FeCo2PdN (P2/m)
functional: PBEsol+DMFT
largest paramagnetic-state d-shell local moment at long times: 2.345 Bohr magnetons
largest instantaneous d-shell magnetic moment: 2.654 Bohr magnetons

hexagonal MgCo6AsP3 (#187)
functional: PBEsol+DMFT
largest paramagnetic-state d-shell local moment at long times: 0.188 Bohr magnetons
largest instantaneous d-shell magnetic moment: 1.380 Bohr magnetons

stannite Cu2HgSnTe4, manganese substituting for mercury (MnHg), substitution level 1/4
functional: PBEsol+DMFT
largest paramagnetic-state d-shell local moment at long times: 4.796 Bohr magnetons
largest instantaneous d-shell magnetic moment: 4.819 Bohr magnetons

tetragonal Hf2MoGa5 (#139), neutral missing gallium atom (VGa) (next to 6 Ga, 4 Hf and 2 Mo), supercell size: 32 atoms
functional: PBEsol+DMFT
largest paramagnetic-state d-shell local moment at long times: 0.160 Bohr magnetons
largest instantaneous d-shell magnetic moment: 1.741 Bohr magnetons

Co8Ge (I4/mmm), neutral Co vacancy (next to 11 Co and 1 Ge), 27-atom cell
functional: PBEsol+DMFT
largest paramagnetic-state d-shell local moment at long times: 0.900 Bohr magnetons
largest instantaneous d-shell magnetic moment: 1.653 Bohr magnetons

L21 Co2FeAl, silver substituting for cobalt (AgCo), substitution level 1/16
functional: PBEsol+DMFT
largest paramagnetic-state d-shell local moment at long times: 2.526 Bohr magnetons
largest instantaneous d-shell magnetic moment: 2.745 Bohr magnetons

tetragonal Mn2Fe2Co (#139), neutral boron in an interstitial position (B_i), supercell size: 25 atoms
functional: PBEsol+DMFT
largest paramagnetic-state d-shell local moment at long times: 2.227 Bohr magnetons
largest instantaneous d-shell magnetic moment: 2.858 Bohr magnetons

tetragonal HfTiMnRh (110) surface (#99), thickness t = 4.4 Å
functional: PBEsol+DMFT
largest paramagnetic-state d-shell local moment at long times: 1.974 Bohr magnetons
largest instantaneous d-shell magnetic moment: 2.716 Bohr magnetons
quasiparticle mass enhancement 1/Z: 2.784